At the DFT-r2SCAN level, intermetallic V2Ni4Pt3 (space group P-1) shows an average QTAIM charge of V of 1.27 e, an average QTAIM charge of Ni of -0.01 e and an average QTAIM charge of Pt of -0.84 e. At the DFT-r2SCAN level, intermetallic CaAgGa4 (space group Cmcm) shows a shortest Ag–Ga bond length of 2.61 Å, a shortest Ga–Ga distance of 2.65 Å and a shortest Ca–Ga bond length of 2.93 Å. According to r2SCAN+U, Li2VF4 (space group Imma) has a mean-field transition temperature TMF of 301 K, a Weiss constant θ of -308 K, a magnon bandwidth W of 51 meV, a maximum spin wave speed c_max of 23 km s⁻¹ and a spin-wave velocity along the slowest direction of 1.1 km s⁻¹. According to DFT-r2SCAN, titanium rhodium silicide (Ti2RhSi2) (space group P4/mbm) has a formation enthalpy of -0.93 eV/atom. At the DFT-r2SCAN level, intermetallic Nb2Mn3Ru (space group P6_3/mmc) shows an avg. Bader vol. (Nb) of 15.6 Å^3, an avg. Bader vol. (Mn) of 12.9 Å^3 and an avg. Bader vol. (Ru) of 18.9 Å^3. According to r2SCAN+rVV10, Fe(BC4N4)2·2H2O (space group I-42d) has an average QTAIM charge of Fe of 1.62 e, an average QTAIM charge of B of 2.13 e, an average QTAIM charge of C of 0.60 e, an average QTAIM charge of O of -1.28 e, an average QTAIM charge of N of -1.34 e and an average QTAIM charge of H of 0.65 e. According to r2SCAN+U+rVV10, Na6CoBr8 (space group R-3m) has a mean local plus induced spin moment per Co atom of 3 Bohr magnetons. According to DFT-r2SCAN, potassium ruthenium phosphide (KRu2P2) (space group I4/mmm) has a formation enthalpy of -0.74 eV/atom. At the r2SCAN+U level, cobalt platinum oxide (Co2Pt2O7) (space group Fd-3m) shows a calculated energy band gap of 0.00 eV. At the DFT-r2SCAN level, intermetallic La2AuGa (space group P4/mmm) shows a volume-normalized absorption cross section of a small nanosphere in water (400–700 nm) of 21 μm²/μm³ and a volume-normalized absorption cross section of a small nanosphere in water (700–1350 nm) of 4.2 μm²/μm³. At the DFT-r2SCAN level, ordered Cs1.5Rb0.5TlF3 (space group C2/m) shows an avg. Bader vol. (Cs) of 34.3 Å^3, an avg. Bader vol. (Rb) of 26.4 Å^3, an avg. Bader vol. (Tl) of 30.4 Å^3 and an avg. Bader vol. (F) of 17.0 Å^3. According to r2SCAN+U, rubidium vanadium fluoride (Rb2VF5) (space group P4/mmm) has a magnitude of the V quadrupole coupling constant of 8.18 MHz and a highest pure quadrupole resonance frequency of vanadium of 1.75 MHz.